Calculated properties

r²SCAN predicts that calcium pyroniobate (Ca₂Nb₂O₇) (space group No. 227) has a net magnetic moment μ of 0.0 Bohr magnetons per atom.
r²SCAN+rVV10 gives NaCrCl₃ (space group No. 14) a net magnetic moment μ of 0.8 Bohr magnetons per atom.
r²SCAN predicts that Ba2RhH5 (space group P4/nmm) has a net magnetic moment μ of 0.0 Bohr magnetons per atom.
r²SCAN predicts that Lu₃Ni₂ (space group No. 12) has a net magnetic moment μ of 0.1 Bohr magnetons per atom.